{"formula": "monoclinic Ba₇Pd₅", "sg": "C2/m", "xc": "r2SCAN", "bulk modulus [GPa]": 25}
{"formula": "perovskite LaPdO₃", "xc": "r²SCAN+rVV10", "bulk modulus [GPa]": 180}
{"formula": "CuAs2O6", "sg": "C2/m", "xc": "r²SCAN+U", "bulk modulus [GPa]": 163}
{"formula": "hexagonal germanium dioxide", "measured": "bulk modulus 30.5 GPa (quartz)", "xc": "r2SCAN", "bulk modulus [GPa]": 41}
{"formula": "rhombohedral Cu₃Mg₂SbO₆", "sg": "R3̄c", "xc": "r2SCAN", "bulk modulus [GPa]": 131}
{"formula": "spinel cadmium aluminate", "xc": "r2SCAN", "bulk modulus [GPa]": 196}
{"formula": "monoclinic YFeSbO₆", "sg": "C2", "xc": "r2SCAN", "bulk modulus [GPa]": 152}
{"formula": "orthorhombic TlVS₂", "sg": "Amm2", "xc": "r2SCAN", "bulk modulus [GPa]": 46}
{"formula": "orthorhombic Ba₂PtGe₃", "sg": "Fmmm", "xc": "r2SCAN", "bulk modulus [GPa]": 56}
{"formula": "orthorhombic lithium orthozirconate (Li₄ZrO₄)", "sg": "Cmcm", "xc": "r2SCAN", "bulk modulus [GPa]": 77}
{"formula": "Lu2MgS4", "sg": "Fd-3m", "xc": "r2SCAN", "bulk modulus [GPa]": 70}
{"formula": "cubic spinel cobalt ferrite", "measured": "bulk modulus 179.4 GPa (inverse spinel, 298 K, reciprocal of compressibility)", "xc": "r2SCAN", "bulk modulus [GPa]": 177}
{"formula": "orthorhombic Gd₂ZrO₅", "sg": "Cmcm", "xc": "r2SCAN", "bulk modulus [GPa]": 145}
{"formula": "orthorhombic V₄W₃Al", "sg": "Pmmm", "xc": "PBEsol", "bulk modulus [GPa]": 232}
{"formula": "orthorhombic ScCoB₄", "sg": "Pbam", "xc": "r2SCAN", "bulk modulus [GPa]": 235}
{"formula": "Li2ZnSiS4", "sg": "Pc", "xc": "r2SCAN", "bulk modulus [GPa]": 47}